β-lead dioxide, Ga_Pb center, 1 of 8 replaced / MS-PBEl / energy of substitution: -0.4 eV
Be2Hg2MgSe3Te2 (space group Cm, no. 8) / DFT-LDA (remark: doubtful: it includes the strain energy of another functional's geometry) / enthalpy of formation: -0.4 eV atom⁻¹
GeMg2O6Si (space group P21/c, no. 14), (010) surface plane, t_film = 7.6 Å / HSE06 hybrid DFT / ionization potential (IP): 7.4 eV
BaH2O4Sn2 (space group P21/m, no. 11), Pb_Ba center, 1 of 4 replaced / r2SCAN meta-GGA / lattice parameter a: 7.239 Å / b: 5.740 Å / unit-cell parameter c: 7.589 Å / mean dopant-site bond length (CN = 5): 2.578 Å / relative change in volume per atom: -1.160 %
ordered Mg0.2Zn0.8Pt (space group P4/mmm, no. 123), (110) surface plane, t_film = 8.1 Å / r²SCAN+SOC (remark: doubtful: it includes the strain energy of another functional's geometry) / surface energy γ: 1.8 J m⁻²
La2MgO6Ti (space group C2/m, no. 12), neutral Mg_La center, 30-atom simulation cell / DSH / theoretical energy gap between occupied and unoccupied states: 3.915 eV / M_tot per cell: 1 μ_B / maximum atom-resolved spin moment: 0.512 μ_B
AlO6PbSnTi (space group Pm, no. 6) / GGA-PBEsol / near-Fermi-level density of states (DOS, window half-width ≈ 0.4 eV): 0.210 states/eV per atom / highest zone-center phonon frequency of the computed cell: 784.2 cm-1
H6Li4Ru (space group R-3c, no. 167), neutral Ru_Li center (8-fold site), 44-atom simulation cell / LMBJ / M_tot per cell: 1 μ_B / maximum atom-resolved spin moment: 0.679 μ_B
BiIn2Sb3Te9 (space group P1, no. 1), neutral Vac_Te center (site 7 of 9), vs. pure elements, 30 atoms/cell / PET-MAD-S 1.6 (machine-learned potential) (remark: doubtful: it includes the strain energy of another functional's geometry) / formation energy: 1.3 eV
AlBa2 (space group P-62m, no. 189), (10-10) surface plane, t_film = 22.7 Å / r2SCAN meta-GGA / average nearest-neighbour interatomic distance: 3.340 Å / extent of the slab's atomic coordinates along the surface normal: 20.79 Å / closest atom–atom distance: 2.674 Å
diiron phosphide (space group Pnma, no. 62), (100) surface plane, t_film = 11.0 Å / PBEsol+DMFT / maximum dynamically screened moment of a d shell in the paramagnetic state: 1.730 μ_B / largest unscreened (instantaneous) d-shell local moment: 2.281 μ_B / quasiparticle mass enhancement 1/Z: 2.886
GaIn5P6 (space group C2, no. 5) / DFT-LDA (remark: doubtful: it includes the strain energy of another functional's geometry) / enthalpy of formation: -0.2 eV atom⁻¹
In3MoZr4 (space group P4/mmm, no. 123), Ta_Zr center (13-fold site), 1 of 16 replaced / r2SCAN meta-GGA / energy of substitution: 0.4 eV
RbCdInCl6 (space group P312), (11-20) surface, 10.0 Å film / N12 (remark: doubtful: it includes the strain energy of another functional's geometry) / surface energy γ: 0.1 J m⁻²
Al3CoSn2Y3 (space group P31m, no. 157) / MGGAC / near-Fermi-level density of states (DOS, window half-width ≈ 0.4 eV): 0.325 states/eV per atom
Al2Co3Ti (space group Cmmm, no. 65) / PET-OMat-S (machine-learned potential) / volume per atom: 12 Å^3/atom